First-principles data

WInO$_4$ (space group #65) by r2SCAN+rVV10 (remark: the magnetic order is undecided) → largest atomic moment 0.42 μB, magnetisation 0.16 T, lead of parallel spins over the best other order 0.0 meV per magnetic atom
Ni47RhGe16 (space group I4/mmm) by r2SCAN (remark: the magnetic order is undecided) → largest atomic moment 0.12 μB, magnetisation 0.05 T, size of the spin polarisation at Fermi level 51 %, lead of parallel spins over the best other order 1 meV per magnetic atom
AlY (space group #63) by PBEsol (remark: the magnetic order is undecided) → largest atomic moment 0.06 μB, magnetisation 0.04 T, size of the spin polarisation at Fermi level 22 %, lead of parallel spins over the best other order 1 meV per magnetic atom
Mg2MnWO6 (space group P-1) by r2SCAN → largest atomic moment 4.04 μB, magnetisation 0.00 T, lead of parallel spins over the best other order -7 meV per magnetic atom
ZnCu$_8$Sr$_7$O$_{16}$ (space group #42) by r2SCAN+U → largest atomic moment 0.55 μB, magnetisation 0.00 T
Mn$_2$La$_3$Sb$_3$O$_{14}$ (space group #166) by r2SCAN+U (remark: the magnetic order is undecided) → largest atomic moment 4.28 μB, magnetisation 0.00 T, lead of parallel spins over the best other order -1 meV per magnetic atom
Mn3Co4Ga (space group Im-3m) by r2SCAN → largest atomic moment 3.01 μB, magnetisation 1.54 T, size of the spin polarisation at Fermi level 74 %, lead of parallel spins over the best other order 46 meV per magnetic atom
Al$_2$Lu$_6$C (space group #123) by r2SCAN+rVV10 → largest atomic moment 0.17 μB, magnetisation 0.00 T, size of the spin polarisation at Fermi level 0.00 %, lead of parallel spins over the best other order -6 meV per magnetic atom